Calculated properties

Compound, Symmetry, System, Theory, Remark, Result
SnCdS₂, "P4/mmm, no. 123", -, GGA-PBEsol, -, formation energy per atom -0.5 eV per atom
VW₃, "Cmmm, no. 65", -, GGA-PBE, -, electronic DOS in a window of about ±0.2 eV centered on the Fermi energy 0.484 states/eV per atom; mean Fermi velocity ⟨vF⟩ 5.818 10⁵ m/s
AlSi₂NbO₈, "I-4m2, no. 119", -, HSEsol, -, theoretical Eg (direct) 5.176 eV
SnSSe, "C2/m, no. 12", "uniaxially strained by +2% along [010], zero transverse strain", GW (G₀W₀@PBEsol), -, theoretical Eg (direct) 1.417 eV
omega-phase Nb, -, -, PET-OMat-S (machine-learned potential), -, lowest optical phonon frequency at Γ (imaginary shown as negative) -169.5 1/cm
HfTi₂VS₈, "Pmmm, no. 47", (100)-plane biaxial strain: -1%, SevenNet-0 (machine-learned potential), -, energy difference ΔE with respect to the unstrained lattice 1.482 meV atom⁻¹; average in-plane stress (tensile positive) -1.188 GPa
NbZrS₂Te₂, -, "ultrathin sheet, in-plane strain: -1.2%, biaxial", r2SCAN+rVV10, -, electronic DOS in a window of about ±0.2 eV centered on the Fermi energy 0.563 states/eV per atom
AlCNi3, Pm-3m, +3% uniaxial strain along [110], GGA-PBEsol, -, ρ 6.808 g/cm^3; mean NN distance 2.014 Å; shortest bond length from C to its first coordination sphere 1.860 Å; maximum distance from C to its first-shell neighbors 1.879 Å; strain averaged over the two transverse directions -1.059 %
V3MnP3, C2/m, -, GGA-PBE, -, total magnetic moment per atom 0.0 Bohr magnetons per atom
TeMoO6, -, sheet, GGA-PBE, doubtful: the gap is so narrow that the bands may be crossed or inverted, theoretical Eg 0.0 eV
MoSiC₂, "P6₃mc, no. 186", +2% biaxial (0001) strain at constant perpendicular cell length, GGA-PBE, doubtful, electronic DOS in a window of about ±0.2 eV centered on the Fermi energy 0.344 states/eV per atom
VReSe₂S₂, -, "ultrathin sheet, -1% in-plane uniaxial strain perpendicular to the shortest lattice vector", PW91, doubtful, ionization potential 5.3 eV